First-principles data

With PBEsol, we obtain for the band of the Hf-Cl stretch of Cl bonded to Hf (mixed with the skeletal bend at Hf bonded to three Cl and three O; skeletal bend at Hf bonded to Cl and six O; one mode per cell) at the reacting site before the step O-HfCl3* + H2O → O-HfCl2(OH)* + HCl (earlier: HfCl4 binds at O-H and loses Cl as HCl) on hydroxylated monoclinic HfO₂(1̄11) with terminal and bridging OH densities of 2.3 and 2.3 nm⁻² respectively (in-plane cell area of 1.3 nm²) a mean length of the bonds involved in the stretch of 2.345 Å. Calculations on the band of the O-H stretch of OH bonded to Si (2 modes per cell) at the reacting site before the step Hf-O-H* + HfCl4 → Hf-O-HfCl3* + HCl (earlier: HfCl4 binds at O-H and loses Cl as HCl, then H2O replaces the grafted group's Cl with OH, releasing HCl (three times)) on (101)-oriented alpha-cristobalite SiO₂ with 4.9 Q3 Si-OH surface sites per nm² (in-plane cell area of 1.6 nm²) with PBEsol yield a mean length of the bonds involved in the stretch of 0.976 Å. Calculations on the band of the Si-H stretch of SiH2 bonded to two Si (4 modes per cell) at the reacting site before the step H* + H* → H2(g) (with one atom from each of two neighbouring top atoms that aren't dimerised (SiH-H and SiH-H); each site atom also has an outer H) on H-terminated Si(001)-(2×1) (in-plane cell area of 2.4 nm²) with PBEsol yield a mean length of the bonds involved in the stretch of 1.505 Å. With r2SCAN+rVV10, we obtain for the band of the Ge-H stretch of GeH bonded to three Ge (one mode per cell) at the reacting site before the step Ge-H* + SiMe3(NMe2) → Ge-SiMe3* + HNMe2 on H-passivated Ge(100)-2×1 surface made up of H–Ge–Ge–H dimers (in-plane cell area of 1.3 nm²) a mean length of the bonds involved in the stretch of 1.541 Å and an interatomic force constant along the bond axis, from the Cartesian Hessian of 15.0 eV/Å². With PBEsol, we obtain for the band of the N-H stretch of hydrogen-bonded NH2 bonded to two Si (the lower in wavenumber of 2 such; one mode per cell) at the reacting site after the step N-H* + MoCl5 → N-MoCl4* + HCl on β-Si3N4(0001) with 6.0 NH2 and 6.0 NH per nm² (1.5 nm² cell) (remark: the product may have lower forms) a mean length of the bonds involved in the stretch of 1.082 Å. Calculations on the band of the Al-F stretch of F bonded to Al (mixed with the motion of the slab's own bonds; 7 modes per cell) on fluorinated α-Al2O3(0001), with 5.1 terminal F and 5.1 bridging F per nm² (1.4 nm² cell) with PBEsol yield a mean length of the bonds involved in the stretch of 1.636 Å. Calculations on the band of the antisymmetric C-H stretch of CH3 bonded to N (the higher in wavenumber of 2 such; 3 modes per cell) at the reacting site after the step Si-H* + Hf(NMe2)4 → Si-Hf(NMe2)3* + HNMe2 on Si0.5Ge0.5(100)-(2×1), with one H on each dimer atom (1.2 nm² cell) with rev-vdW-DF2 (remark: one random arrangement of the alloy; the product may have lower forms) yield a mean length of the bonds involved in the stretch of 1.102 Å. Calculations on the band of the Ga-O stretch of OH2 bonded to Ga (mixed with the torsion of OH bonded to Ga; 3 modes per cell) on GaN(0001) with OH and H₂O coadsorbed in a 3:1 ratio and occupying all top-layer Ga sites (in-plane cell area of 1.0 nm²) with rev-vdW-DF2 (remark: the slab has an unscreened polarization field) yield a mean length of the bonds involved in the stretch of 1.958 Å.